Q: What does HSE06 give for polar orthorhombic (space group No. 29) Hf0.5Zr0.5O2 co-substituted with Y (6.25% of cation sites) and Ge (3.12% of cation sites) plus compensating O-site vacancies (1.56% of O sites) (zero external stress, random alloy modelled by one Zr15Hf14Y2GeO63 SQS) (remark: not checked against measurements)?
A: The K_VRH is 198 GPa and the GH is 96 GPa.

Q: What does r2SCAN give for polar orthorhombic (Pca21) Hf0.5Zr0.5O2 with Ga on 12.5% of the cation sites and compensating vacancies on 3.12% of the O sites (stress-free, one quasi-random Hf14Zr14Ga4O62 cell) (remark: not checked against measurements; the polar phase is strongly distorted)?
A: The K_VRH is 184 GPa and the GH is 82 GPa.

Q: What does LDA give for cation-codoped polar orthorhombic HfO2 containing Y (12.5% of cation sites) and Nb (12.5% of cation sites) (zero external stress, random alloy modelled by one Hf24Y4Nb4O64 SQS) (remark: not checked against measurements)?
A: The K_VRH is 221 GPa and the GH is 111 GPa.

Task: estimate the r2SCAN+rVV10 result for P21/c HfO2 with 6.25% of the cations replaced by Sc, charge-balanced by O vacancies at 1.56% site concentration (zero external stress, random alloy modelled by one Hf30Sc2O63 SQS) (remark: not checked against measurements).
Answer: K_VRH 196 GPa and GH 101 GPa

Q: What does r2SCAN+rVV10 give for polar orthorhombic ZrO2 (space group 29) with cation-site Y at 6.25% and compensating O vacancies on 1.56% of the O sublattice (zero external stress, random alloy modelled by one Zr30Y2O63 SQS) (remark: not checked against measurements)?
A: The K_VRH is 207 GPa and the GH is 100 GPa.

Task: estimate the r2SCAN+rVV10 result for orthorhombic Pca2₁ HfO2 with Ce on 12.5% of cation sites, the dopants ordered in consecutive neighbouring cation planes perpendicular to the polar phase's a axis (supercell of Hf28Ce4O64, σij = 0 for all components) (remark: not checked against measurements).
Answer: K_VRH 214 GPa and GH 110 GPa

Q: What does r2SCAN+rVV10 give for polar orthorhombic Hf0.5Zr0.5O2 (space group 29) with cation-site Ba at 6.25% and compensating O vacancies on 3.12% of the O sublattice (zero external stress, random alloy modelled by one Hf15Zr15Ba2O62 SQS) (remark: not checked against measurements)?
A: The K_VRH is 187 GPa and the GH is 98 GPa.

Q: What does r2SCAN+rVV10 give for scandium and niobium co-doped HfO2, monoclinic P21/c polymorph, 3.12% and 3.12% of cation sites respectively (zero external stress, random alloy modelled by one Hf30ScNbO64 SQS) (remark: not checked against measurements)?
A: The K_VRH is 190 GPa and the GH is 103 GPa.